silicon (100)-(2×1) surface with one NH$_2$ group and one hydrogen atom per dimer and the groups lined up on one side of the row, band of the wag of NH2 bonded to Si (the lower in wavenumber of 2 such; one mode per cell) at the reacting site after the step N-H* + MoO2Cl2 → N-MoO2Cl* + HCl, 1.2 nm² cell by r2SCAN+rVV10 (remark: the product may have lower forms) => harmonic vibrational wavenumber ν̃ 474 cm^-1
orthorhombic Hf1 O2 (space group Pca2$_1$), C incorporated on the O sublattice (CO), charge +2, at a 4-fold site of O, C1 symmetry, local vibrational mode: the 2nd highest of 2, an asymmetric O-C-Hf stretch by RPBE at r2SCAN's lattice (remark: its lab check passed, but had no case like this; may lie within the host's longitudinal optical band) => ω$_{harm}$ 815 cm^-1